DFT results

Within HSE06, MnTaO4 (Cmmm) is found to have a calculated band gap of 2.91 eV.

RaTaNbSe4 (Pm) was studied in HSE06, where its calculated band gap equals 0.14 eV.

LiZnGaGeP2S2 (P2) was studied in HSE06, where its calculated direct band gap equals 2.27 eV, its mass per unit volume equals 3.52 g/cc and its energy above the convex hull of competing phases equals 30 meV atom⁻¹.

a (01$\bar{1}$1)-oriented SrMg$_{2}$Sb$_{2}$ surface (P$\bar{3}$m1, no. 164) was studied in r2SCAN, where its IP equals 4.01 eV.

Within r2SCAN, Ta$_{2}$Nb$_{2}$V$_{7}$Ge (P3m1, no. 156) is found to have a shear modulus μ of 69 GPa and a Young's modulus (Y) of 186 GPa.

Within r2SCAN, Mg$_{3}$Mo$_{5}$Rh$_{4}$ (P4/mmm, no. 123) is found to have a magnetization M of 0.00 μ_B/atom.

Ti$_{3}$Ge (Pm$\bar{3}$m, no. 221) was studied in anisotropic Eliashberg theory in r²SCAN, where its anisotropic Eliashberg T$_{c}$ (r2SCAN) equals 3.9 K.

Within vdW-DF3-opt2, Tl$_{2}$PdSe$_{2}$ (Cmc2$_{1}$, no. 36) is found to have a magnetization M of 0.00 μ_B/atom.